DFT results

At the r²SCAN level, tetragonal La$_2$Pd$_4$AuAs$_3$ (space group P$\bar{4}$m2) shows a plasma frequency of 3.56 eV, a v$_F$,rms of 4.51 ×10⁵ m/s, a ρλ of 19.3 ×10⁻¹⁶ Ω m², an ω$_p$,min of 2.15 eV, a max. plasma freq. of 4.08 eV and a ρλ product along the best axis of 15.2 ×10⁻¹⁶ Ω m². At the r²SCAN level, orthorhombic Y$_2$Au$_5$Ga$_3$ (space group Cmc2$_1$) shows a plasma frequency of 3.36 eV, a v$_F$,rms of 4.50 ×10⁵ m/s, a ρλ of 21.4 ×10⁻¹⁶ Ω m², an ω$_p$,min of 2.34 eV, a max. plasma freq. of 4.13 eV and a ρλ product along the best axis of 14.5 ×10⁻¹⁶ Ω m².